DFT results

Task: estimate the HSE06 result for Ba2CrTaO6 (space group P63/mmc).
Answer: calculated bandgap 3.9 eV

Q: What does r²SCAN give for tetragonal Y2MnGa8 (space group #123)?
A: The calculated bandgap is 0.0 eV.